Computed values

We ran r2SCAN on Zn$_2$PtSc in Fm$\bar{3}$m, No. 225 and found that its mean Bader basin volume V$_{Bader}$ of Sc is 10.4 Å³, its mean Bader basin volume V$_{Bader}$ of Pt is 23.4 Å³ and its mean Bader basin volume V$_{Bader}$ of Zn is 13.6 Å³.
We ran r2SCAN+rVV10 on Nd$_3$Te$_4$ in I$\bar{4}$3d, No. 220 and found that its mean Bader basin volume V$_{Bader}$ of Nd is 21.3 Å³ and its mean Bader basin volume V$_{Bader}$ of Te is 37.6 Å³.
When LaBC in P2$_1$2$_1$2$_1$, No. 19 is calculated with r2SCAN, the mean Bader basin volume V$_{Bader}$ of La is 21.4 Å³, the mean Bader basin volume V$_{Bader}$ of B is 7.9 Å³ and the mean Bader basin volume V$_{Bader}$ of C is 17.7 Å³.
When tetragonal inverse spinel SnMg$_2$O$_4$ is calculated with r2SCAN, the mean Bader basin volume V$_{Bader}$ of Mg is 5.0 Å³, the mean Bader basin volume V$_{Bader}$ of Sn is 9.8 Å³ and the mean Bader basin volume V$_{Bader}$ of O is 15.2 Å³.
When Cd$_3$La$_4$Li in I4/mmm, No. 139 is calculated with r2SCAN, the mean Bader basin volume V$_{Bader}$ of Li is 4.3 Å³, the mean Bader basin volume V$_{Bader}$ of La is 30.7 Å³ and the mean Bader basin volume V$_{Bader}$ of Cd is 38.3 Å³.
When LaScGaAl in F-43m is calculated with r2SCAN, the mean Bader basin volume V$_{Bader}$ of La is 23.5 Å³, the mean Bader basin volume V$_{Bader}$ of Sc is 13.8 Å³, the mean Bader basin volume V$_{Bader}$ of Ga is 27.1 Å³ and the mean Bader basin volume V$_{Bader}$ of Al is 28.0 Å³.
When Sn$_2$Co$_2$Ca$_2$C in C2/m, No. 12 is calculated with r2SCAN, the mean Bader basin volume V$_{Bader}$ of Ca is 14.1 Å³, the mean Bader basin volume V$_{Bader}$ of Co is 16.7 Å³, the mean Bader basin volume V$_{Bader}$ of Sn is 29.7 Å³ and the mean Bader basin volume V$_{Bader}$ of C is 15.1 Å³.
When MgFrBr$_3$ in P6$_3$/mmc, No. 194 is calculated with r2SCAN+rVV10, the mean Bader basin volume V$_{Bader}$ of Fr is 42.4 Å³, the mean Bader basin volume V$_{Bader}$ of Mg is 5.8 Å³ and the mean Bader basin volume V$_{Bader}$ of Br is 38.4 Å³.
When Mo$_2$NbTe$_6$ in C2/m, No. 12 is calculated with r2SCAN+rVV10, the mean Bader basin volume V$_{Bader}$ of Nb is 15.1 Å³, the mean Bader basin volume V$_{Bader}$ of Mo is 16.0 Å³ and the mean Bader basin volume V$_{Bader}$ of Te is 32.0 Å³.
When Ga$_3$Ti$_{12}$Ge in Pmmm, No. 47 is calculated with r2SCAN, the mean Bader basin volume V$_{Bader}$ of Ti is 13.8 Å³, the mean Bader basin volume V$_{Bader}$ of Ga is 23.2 Å³ and the mean Bader basin volume V$_{Bader}$ of Ge is 24.1 Å³.
We ran r2SCAN+rVV10 on Ba$_2$OS in Pnma, No. 62 and found that its mean Bader basin volume V$_{Bader}$ of Ba is 29.5 Å³, its mean Bader basin volume V$_{Bader}$ of O is 22.6 Å³ and its mean Bader basin volume V$_{Bader}$ of S is 37.2 Å³.
When Th$_2$FeS$_5$ in C2/c, No. 15 is calculated with r2SCAN, the mean Bader basin volume V$_{Bader}$ of Fe is 11.1 Å³, the mean Bader basin volume V$_{Bader}$ of Th is 19.8 Å³ and the mean Bader basin volume V$_{Bader}$ of S is 24.5 Å³.
We ran r2SCAN on YSc5Ru4 in P4/mmm and found that its mean Bader basin volume V$_{Bader}$ of Y is 32.6 Å³, its mean Bader basin volume V$_{Bader}$ of Sc is 11.4 Å³ and its mean Bader basin volume V$_{Bader}$ of Ru is 24.6 Å³.
When V$_4$MgO$_{10}$ in P$\bar{1}$, No. 2 is calculated with r2SCAN+U, the mean Bader basin volume V$_{Bader}$ of Mg is 4.8 Å³, the mean Bader basin volume V$_{Bader}$ of V is 7.5 Å³ and the mean Bader basin volume V$_{Bader}$ of O is 15.3 Å³.
When Pd$_7$MnGe$_2$ in I4/mmm, No. 139 is calculated with r2SCAN, the mean Bader basin volume V$_{Bader}$ of Mn is 11.3 Å³, the mean Bader basin volume V$_{Bader}$ of Pd is 17.3 Å³ and the mean Bader basin volume V$_{Bader}$ of Ge is 12.7 Å³.
When Ir$_2$La$_2$Ca$_3$ in C2/m, No. 12 is calculated with r2SCAN, the mean Bader basin volume V$_{Bader}$ of Ca is 20.8 Å³, the mean Bader basin volume V$_{Bader}$ of La is 31.9 Å³ and the mean Bader basin volume V$_{Bader}$ of Ir is 41.9 Å³.